Within DFT-r2SCAN, Al2 Co1 Mn1 Ni2 Ti2 in P-4m2 is found to have a density of states within about 0.2 eV of the Fermi energy of 0.577 states/eV per atom.
Pb1 Se2 Zn1 in P4/mmm was studied in DFT-HSE06, where its density of states within about 0.2 eV of the Fermi energy equals 0.148 states/eV per atom.
Cu2 Nb1 Pt5 in I4/mmm was studied in DFT-r2SCAN (remark: doubtful: the average over energy may be far from the value at the Fermi level itself, and can even change the other way), where its density of states within about 0.2 eV of the Fermi energy equals 0.425 states/eV per atom.
Within DFT (LDA), Hf4 Ti1 W1 in Amm2 is found to have a density of states within about 0.2 eV of the Fermi energy of 1.288 states/eV per atom.
Within rVV10, 3R-TaSe2 (at p = 6 GPa) is found to have a density of states within about 0.2 eV of the Fermi energy of 0.801 states/eV per atom and a mean carrier speed at the Fermi energy of 2.810 10⁵ m/s.
Within r2SCAN+D3(BJ)-ATM, V5Al2C3 in R-3m is found to have a density of states within about 0.2 eV of the Fermi energy of 0.500 states/eV per atom.
Within DFT-r2SCAN, Au1 O2 Sm1 in R-3m is found to have a density of states within about 0.2 eV of the Fermi energy of 1.194 states/eV per atom, a mean carrier speed at the Fermi energy of 0.515 10⁵ m/s, a degree of spin polarisation around EF of 100 % and a maximum site-projected spin moment of 4.909 μB.
Within DFT-PBEsol, LiGa6Al in P4/mmm (at 10 GPa) is found to have a density of states within about 0.2 eV of the Fermi energy of 0.313 states/eV per atom.